Calculated properties

- vapor-phase conversion of MoH₂(O)Cl₂ and AlH₃ into MoH₃(O)Cl and AlH₂Cl by exchange of ligands: PBE0-D3(BJ)//ωB97X-D3(BJ) (remark: not checked against measurements) ΔH_rxn at 298 K -72.5 kJ mol⁻¹
- the gas-phase protolysis HfH2I2 + H2 → HfH3I + HI: CCSD(T)//ωB97X-D3(BJ) (remark: the same calculation in ωB97M-V missed its lab check on transition metals' reaction enthalpies) ΔH_rxn at 298 K 197.0 kJ mol⁻¹
- the gas-phase reaction CH3CH2NH2 → CH2NH2 + CH3: r2SCAN-D4//PBE0-D3(BJ) (remark: not checked against measurements) enthalpy of reaction at 298 K 309.4 kJ mol⁻¹
- insertion reaction SiCl(CH₃)₃ + SiF₂ → CH₃Si(CH₃)₂SiClF₂ in the gas phase: CCSD(T)//ωB97X-D3(BJ) ΔH_rxn at 298 K -121.1 kJ mol⁻¹
- gas-phase conversion of SiH₂I₂ to SiHI₂SiCl₃ via silylation by Si₂Cl₆ with release of SiHCl₃: CCSD(T)//ωB97X-D3(BJ) (remark: not checked against measurements) ΔH_rxn at 298 K -13.0 kJ mol⁻¹
- protolytic elimination of HCl from Ta(NH₂)₂Cl₃ + NH₃ to form Ta(NH₂)₃Cl₂ in the gas phase: PW6B95-D3(BJ)//ωB97X-D3(BJ) (remark: the same calculation in ωB97M-V missed its lab check on transition metals' reaction enthalpies) ΔH_rxn at 298 K 59.4 kJ mol⁻¹
- gas-phase silylation Ni(Me-amd)2 + Si2H6 → Ni(Me-amd)(SiH3) + SiH3N(C(CH3)(NCH3))(CH3), Me-amd: N,N'-dimethylacetamidinate: ωB97M-V//ωB97X-D3(BJ) (remark: not checked against measurements) ΔH_rxn at 298 K 57.6 kJ mol⁻¹, free enthalpy of reaction ΔrG at 100 °C and 1 bar 39.3 kJ mol⁻¹, free enthalpy of reaction ΔrG at 200 °C and 1 bar 34.2 kJ mol⁻¹, free enthalpy of reaction ΔrG at 300 °C and 1 bar 29.0 kJ mol⁻¹, free enthalpy of reaction ΔrG at 400 °C and 1 bar 23.8 kJ mol⁻¹
- vapor-phase conversion of MoHF₅ and AlH₃ into MoH₂F₄ and AlH₂F by exchange of ligands: PBE0-D3(BJ)//ωB97X-D3(BJ) (remark: not checked against measurements; a species has a lower, rearranged form) ΔH_rxn at 298 K -130.3 kJ mol⁻¹